At the DFT (PBEsol) level, the (111) surface of Co (Fm-3m) (4.0 Å film) shows a surface energy σ of 2.41 J m⁻². In experiments on Co (Fm-3m), the mean surface energy is 2.282 J/m² (high temperature, near melting point).
According to DFT (PBEsol), the (100) surface of tetragonal BaNi2As2 (I4/mmm) (6.2 Å film) (remark: doubtful: it includes the strain energy of another functional's geometry) has a surface energy σ of 1.11 J m⁻².